compound & symmetry & method & result \\
\hline
CuNa$_3$O$_2$ & Ibam, orthorhombic & r²SCAN shifted to the HSE06 gap & long-wavelength limit of the optical refractive index n$_∞$ 1.84; high-frequency dielectric constant ε$_∞$ 3.37; RI at 589 nm 1.91; Δn (long-wavelength limit) 0.039; Δn at 589 nm 0.050; direct-transition absorption onset at α = 1 × 10⁴ cm⁻¹ 3.34 eV \\
RuCu$_2$YCeSr$_2$O$_{10}$ & I4mm, tetragonal & r²SCAN+U & average volume per atom 12.4 Å³/atom \\
Li2HfCl6 & P-31c & r²SCAN+rVV10 shifted to the HSE06 gap & refractive index perpendicular to the c axis at 589 nm 1.86; refractive index at 589 nm for light polarized along c 1.83 \\
PtSc$_3$N & Pnma, orthorhombic & r2SCAN & mean atoms-in-molecules (AIM) charge on Sc 1.62 e; mean atoms-in-molecules (AIM) charge on Pt -2.87 e; mean atoms-in-molecules (AIM) charge on N -1.99 e \\
Na6HF5 & C2/m & r2SCAN & elastic constant C$_{46}$ 6.1 GPa \\
Rb$_2$Mn(SeO$_4$)$_2$·6H$_2$O & P2$_1$/c, monoclinic & r²SCAN+U & Mn magnetic moment 4.27 Bohr magnetons \\
GdNa$_2$F$_6$ & P321, trigonal & r2SCAN & average volume per atom 12.5 Å³/atom \\
BaCuSn2 & Cmcm & r2SCAN & electron occupation of the 5p subshell per tin atom 3.2; Sn 5p-band center vs. E$_F$ (occupied states) -2.28 eV \\
Au$_3$Mg$_4$Ge & P4/mmm, tetragonal & r2SCAN & real part of the dielectric function at 633 nm -29; ε$_2$ at 633 nm 11 \\
Tl3OI & P63/mmc & r²SCAN+rVV10 & average volume per atom 28.5 Å³/atom \\
C$_6$H$_5$BKN$_3$ & P$\bar{1}$, triclinic & r²SCAN+rVV10 & average Bader volume per K atom 20.7 Å3; average Bader volume per B atom 2.2 Å3; average Bader volume per C atom 12.1 Å3; average Bader volume per N atom 23.4 Å3; average Bader volume per H atom 7.4 Å3 \\
Zr$_2$HfMgN & P4/mmm, tetragonal & r2SCAN & principal EFG component V$_{zz}$ at the N site -1.00 ×10²¹ V/m²; nitrogen electric field gradient (EFG) asymmetry parameter 0.00; modulus of the nitrogen nuclear quadrupole coupling e²Qq/h 0.493 MHz; highest nuclear quadrupole resonance frequency of nitrogen 0.370 MHz \\